DFT results

When RbTcClF4 [Ima2, no. 46] is calculated with DFT (r2SCAN), the computed VBM–CBM gap is 1.87 eV. When Ca(HSO4)2·H2O [C2] is calculated with evGW0 from r2SCAN, the lowest direct quasiparticle bandgap at the evGW₀ level is 10.49 eV.